DFT results

Compound & Symmetry & Theory & Result \\
\hline
LiCa2Ga & Fm-3m & PBEsol & D$_{calc}$ 2.57 g/cm3; electronic DOS g(E$_{F}$) 0.62 per eV per atom \\
Ge$_{2}$SCl$_{2}$ & Cmcm & r2SCAN & volume 30.0 Å³/atom \\
CeNiAl & P$\bar{6}$2m & r2SCAN & volume 18.3 Å³/atom \\
CsSnBiAs$_{2}$ & P3m1 & r²SCAN+rVV10 & formation energy -0.32 eV per atom \\
GeNb$_{3}$S$_{6}$ & P6$_{3}$/mcm & r²SCAN+rVV10 & computed band gap 0.00 eV \\
ScI$_{3}$ & P6$_{3}$/mmc & HSE06 & computed band gap 2.31 eV \\
Ta$_{3}$O$_{7}$ & I$\bar{4}$m2 & r2SCAN & net magnetic moment μ 0.00 Bohr magnetons per atom \\
NaYCu$_{2}$O$_{4}$ & P4/mmm & r2SCAN & harmonic ρc_v(298 K) from r2SCAN 2.98 MJ/(m³·K) \\